Calculated properties

- tetragonal Ga₂GeN₄Zn (I4̄2m): DFT (PBEsol) minimum optical phonon frequency ω_min at the Γ point (imaginary modes negative) 174.8 cm⁻¹, directionally averaged lattice thermal conductivity κ_L at room temperature 84.67 W/m-K, κ_lat ⊥ c at room temperature 83.56 W/m-K, lattice thermal conductivity parallel to c (300 K) 86.88 W/m-K, orientation-averaged phonon thermal conductivity at room temperature for isotopically pure material 94.21 W/m-K
- monoclinic BaCl₃S₃Sr₂Tl₃ (Cm): DFT (PBEsol) minimum optical phonon frequency ω_min at the Γ point (imaginary modes negative) 43.84 cm⁻¹, ⟨ε_∞⟩ 4.647, n_∞ (orientational average) 2.156
- Cd2HgMgS4 (Pmm2): DFT (r2SCAN) minimum optical phonon frequency ω_min at the Γ point (imaginary modes negative) 29.62 cm⁻¹
- scheelite CaO₄W: PET-OMat-S (machine-learned potential) minimum optical phonon frequency ω_min at the Γ point (imaginary modes negative) 68.63 cm⁻¹
- orthorhombic F₄Pb (Fdd2), lattice fixed to that of ZrF₄: DFT (r2SCAN) minimum optical phonon frequency ω_min at the Γ point (imaginary modes negative) 41.71 cm⁻¹, ⟨ε_∞⟩ 2.740, n_∞ (orientational average) 1.655
- rhombohedral Bi₂S₃ (R3̄c): rev-vdW-DF2 minimum optical phonon frequency ω_min at the Γ point (imaginary modes negative) 41.77 cm⁻¹
- cubic HfInNiRh (F4̄3m): SevenNet-0 (machine-learned potential) minimum optical phonon frequency ω_min at the Γ point (imaginary modes negative) 64.63 cm⁻¹
- orthorhombic NbPt₂ (Immm), +3% [100]/[001] shear strain: PET-OMAD-S (machine-learned potential) minimum optical phonon frequency ω_min at the Γ point (imaginary modes negative) 102.0 cm⁻¹
- tetragonal LuSe₈V₂Y (I4̄), biaxial ε_∥ = -0.75%, (001) plane: PET-MAD-S 1.6 (machine-learned potential) minimum optical phonon frequency ω_min at the Γ point (imaginary modes negative) 47.22 cm⁻¹
- tetragonal AsLa₂Te (P4/mmm), lattice fixed to that of La₂AsSe: SevenNet-0 (machine-learned potential) minimum optical phonon frequency ω_min at the Γ point (imaginary modes negative) 40.91 cm⁻¹
- monoclinic C₄MoRuTi₂ (P2/m): PET-MAD-S 1.6 (machine-learned potential) minimum optical phonon frequency ω_min at the Γ point (imaginary modes negative) -136.8 cm⁻¹
- rock-salt NSc, +3% [111] uniaxial strain: hybrid DFT (HSE06) minimum optical phonon frequency ω_min at the Γ point (imaginary modes negative) 287.3 cm⁻¹
- trigonal SSn₆Te₅ (P3̄m1), biaxial ε_∥ = -4.5%, (101̄0) plane: DFT (r2SCAN) minimum optical phonon frequency ω_min at the Γ point (imaginary modes negative) -66.28 cm⁻¹
- CdMg3Te4 (Pmm2): DFT (PBEsol) minimum optical phonon frequency ω_min at the Γ point (imaginary modes negative) 35.56 cm⁻¹
- rhombohedral AlAs₃Ga₃P (R3m): GFN1-xTB (tight binding) minimum optical phonon frequency ω_min at the Γ point (imaginary modes negative) 41.02 cm⁻¹
- triclinic Ca₂O₇V₂ (P1̄), biaxial ε_∥ = +2%, (001) plane: DFT (r2SCAN) minimum optical phonon frequency ω_min at the Γ point (imaginary modes negative) 61.69 cm⁻¹, ⟨ε_∞⟩ 3.728, n_∞ (orientational average) 1.931
- tetragonal scheelite BiO₄V, +1% [001] uniaxial strain: DFT (PBEsol) minimum optical phonon frequency ω_min at the Γ point (imaginary modes negative) 67.36 cm⁻¹, ⟨ε_∞⟩ 7.152, n_∞ (orientational average) 2.674, birefringence (n_e − n_o) -0.225; vs measured: unstrained BiO4V (phase not stated): refractive index 2.45 (single crystal, at 670 nm, mean refractive index)
- cubic Al₄Cd₃Mg₄Zn (P4̄3m): PET-OMAD-S (machine-learned potential) minimum optical phonon frequency ω_min at the Γ point (imaginary modes negative) 66.34 cm⁻¹
- cubic Mg₆O₈Ti (Fm3̄m): SevenNet-0 (machine-learned potential) minimum optical phonon frequency ω_min at the Γ point (imaginary modes negative) 159.3 cm⁻¹
- tetragonal BPtRh₂Y (P4/mmm): PET-OMat-S (machine-learned potential) minimum optical phonon frequency ω_min at the Γ point (imaginary modes negative) 83.07 cm⁻¹
- trigonal Br₆CdRbY (P312): r²SCAN+D3(BJ)-ATM minimum optical phonon frequency ω_min at the Γ point (imaginary modes negative) 27.58 cm⁻¹, ⟨ε_∞⟩ 2.989, n_∞ (orientational average) 1.729, birefringence (n_e − n_o) -0.106
- monoclinic MgSe₄TeZn₄ (Cm): DFT (r2SCAN) minimum optical phonon frequency ω_min at the Γ point (imaginary modes negative) 54.22 cm⁻¹, ⟨ε_∞⟩ 6.196, n_∞ (orientational average) 2.489
- trigonal CdSSeZn (P3m1), biaxial ε_∥ = -1.6%, (0001) plane: PET-MAD-S 1.6 (machine-learned potential) minimum optical phonon frequency ω_min at the Γ point (imaginary modes negative) 25.75 cm⁻¹
- LN-type O₃SnZn: DFT (PBEsol) minimum optical phonon frequency ω_min at the Γ point (imaginary modes negative) 108.9 cm⁻¹